Q: What does HSEsol give for a (101) surface slab of Bi2SiTi4 (roughly 9 angstroms thick, using the ordered phase's crystallographic axes, outermost titanium atoms replaced by hafnium)?
A: The near-Fermi-level density of states (DOS, window half-width ≈ 0.2 eV) is 0.645 states/eV per atom.

Task: estimate the DFT-r2SCAN result for a Mo-for-Pt substitution in PtTi3 (space group Pm-3n) (substitution level 1/8).
Answer: ΔE_sub 3.12 eV

Q: What does r2SCAN+SOC give for the C4VWZr2(11-20) surface (space group R3m) (film 6.3 angstroms in thickness) (remark: doubtful: it includes the strain energy of another functional's geometry)?
A: The specific surface energy is 2.81 J m⁻².

Q: What does DFT-HSE06 give for an Ag-for-Zn substitution in a sheet of PS3Zn (substitution level 1/6)?
A: The calculated largest E_g near the Fermi energy is 3.090 eV and the calculated HOMO-LUMO gap is 0.000 eV.

Task: estimate the DFT-PBEsol result for the AsCsH(010) surface (space group C2/m) (film 8.5 angstroms in thickness).
Answer: specific surface energy 0.40 J m⁻²

Q: What does OFR2 give for V substituting for Si in ZrNi2Si2 (space group I4/mmm) (1 in 10)?
A: The near-Fermi-level density of states (DOS, window half-width ≈ 0.4 eV) is 0.648 states/eV per atom.

Q: What does HISS give for Mg4MnNi7 (space group Cmm2) (short dopant–dopant distance) (remark: doubtful)?
A: The near-E_F spin polarization is -12.73 % and the net spin magnetization integrated over the cell is 15.41 μB.

Q: What does DFT-r2SCAN give for LaSc3Al4O12 (space group Im-3m)?
A: The formation energy is -3.32 eV per atom.

Task: estimate the DFT-HSE06 result for a (100) surface slab of Ba2F6Mg (with a thickness of about 8 Å, orientation given in the ordered crystal's own axes).
Answer: calculated E_g^dir 7.668 eV

Task: estimate the DFT-PBEsol result for PdSi2Y3Zn3 (space group P-62m).
Answer: near-Fermi-level density of states (DOS, window half-width ≈ 0.2 eV) 0.424 states/eV per atom, G_VRH 51.19 GPa, E_VRH 130.4 GPa, elastic constant C11 144.2 GPa, elastic constant C12 42.82 GPa and elastic constant C13 90.09 GPa

Q: What does DFT (LDA) give for a neutral missing S atom (site 4 of 4) in a sheet of MoS4Te2W2 (27-atom host supercell) (remark: doubtful)?
A: The E_vac − E_CBM is 4.09 eV.

Task: estimate the DFT-PBEsol result for CoTi3 (space group Imm2).
Answer: calculated electronic band gap 0.00 eV
As measured, CoTi3 (phase not stated) has a band gap of 0 eV (a metal, no gap).